formula; case; functional; A_iso(¹³C) [MHz]; ¹³C anisotropic hyperfine parameter b (A∥ = a + 2b) [MHz]; atomic spin population (Voronoi partitioning) [electrons]
diamond (carbon); Na_C defect, charge -1, spin 1, about C2v symmetry, nucleus: C with 4 C at 1.54 to 1.56 Å, 2.56 Å from the atom with the most spin, mean of 2 alike; DD-PBE0 on HSE06 geometries; 6.12; -0.63; 0.015